Calculated properties

At the level of a mean-field microkinetic model on RPBE//rev-vdW-DF2 (worse than guessing on published processes), the Ru(CH$_2$CHCHCH$_2$)(CO)$_3$/H$_2$O thermal ALD process for Ru on Ru(0001) (doses: 10 Pa for 2 s then 100 Pa for 10 s, with 5 s purges) (remark: this model missed its lab check; the precursor already loosens a ligand as it lands; the model has no sink for the precursor's carbon, so any that stays limits growth; no growth of Ru, with solid C favoured; that may be false, as this functional puts deposition too far uphill) shows a net Ru growth per cycle (300 °C) of 0.10 atoms/nm².